With r²SCAN, we obtain for Pd6HfCa (P4/mmm, no. 123) a mean net atomic charge of Ca from Bader analysis of 1.32 e, a mean net atomic charge of Hf from Bader analysis of 1.86 e and a mean net atomic charge of Pd from Bader analysis of -0.53 e.

Calculations on ZrHf2Sr3As6 (C2/m, no. 12) with r²SCAN yield a mean net atomic charge of Sr from Bader analysis of 1.39 e, a mean net atomic charge of Hf from Bader analysis of 1.89 e, a mean net atomic charge of Zr from Bader analysis of 1.85 e and a mean net atomic charge of As from Bader analysis of -1.64 e.

Calculations on CaCs2Cl3F (Immm, no. 71) with r2SCAN+rVV10 yield a mean net atomic charge of Cs from Bader analysis of 0.86 e, a mean net atomic charge of Ca from Bader analysis of 1.62 e, a mean net atomic charge of Cl from Bader analysis of -0.83 e and a mean net atomic charge of F from Bader analysis of -0.86 e.

With r²SCAN, we obtain for AlPd8Mn2 (C2/m, no. 12) a mean net atomic charge of Mn from Bader analysis of 0.90 e, a mean net atomic charge of Pd from Bader analysis of -0.44 e and a mean net atomic charge of Al from Bader analysis of 1.75 e.